Calculated properties

cubic Al16Hf6Rh7 [Fm-3m], (110) surface plane, half a layer of Al termination above 2 Hf
functional: DFT-r2SCAN
work function: 4.3 eV

orthorhombic GaSc3Te6 [Cmc21], interstitial Te, at the allowed chemical potentials that minimize its formation energy
functional: r2SCAN+rVV10 with HSE06 band edges
remark: further charges may be stable
formation energy with Fermi level in mid gap: 1.68 eV

HgZnTe2 [P-4m2], (100) surface, ending in half a plane of ZnTe over HgTe, from the bulk band edges
functional: r2SCAN+rVV10
ionization potential: 5.3 eV

monoclinic S3SbY [P21/m], Sb antisite on the S site, Wyckoff position 2e (0.46, 0.25, 0.33), at the chemical potential limit most favorable to the defect
functional: r2SCAN+rVV10 with HSE06 band edges
formation energy with Fermi level in mid gap: 1.16 eV

tetragonal Nb5Ta3 [P4/mmm], (110) surface plane, Nb5Ta3 termination above Nb5Ta3
functional: DFT-r2SCAN
tensile surface stress averaged over directions: 2.4 N/m

orthorhombic Ba2Ge [Pnma], (100) surface plane, Ba termination above Ba and 2 Ge, from the bulk band edges
functional: DFT-r2SCAN
remark: The ionisation energy lies outside the usual range, so it may be wrong
electron affinity: 1.6 eV

tetragonal Al4C2SSe [I-4]
functional: DFT-r2SCAN
volume: 16 Å³ per atom

hafnon (hafnium silicate), hafnium–oxygen divacancy (Va_Hf–Va_O)
functional: DFT-HSE06
remark: v_Hf–v_O(-4) may not be converged; v_Hf(-4) may not be converged
binding energy (positive if they attract) (v_Hf(-4) + v_O(0) → v_Hf–v_O(-4)): 0.88 eV